| crystal | system | method | remark | ΔH_298K for the reaction [eV] |
|---|---|---|---|---|
| reaction MoOCl$_3$(g) + 3/2 H$_2$(g) → Mo(s) + 1/2 O$_2$(g) + 3 HCl(g), per Mo atom deposited | - | CCSD(T) with measured sublimation enthalpies | - | 1.83 |
| reaction Rh(acac)(cod)(g) + 11 NH3(g) → Rh(s) + 11 HCN(g) + 2 CO(g) + 41/2 H2(g) | acac: acetylacetonate, cod: 1,5-cyclooctadiene | CCSD(T) with measured sublimation enthalpies | - | 20.74 |
| reaction Ru(EtCp)2(g) + 14 HCOOH(g) → Ru(s) + 28 CO(g) + 23 H2(g) | - | ωB97M-V with measured sublimation enthalpies | this method missed its lab check | 22.96 |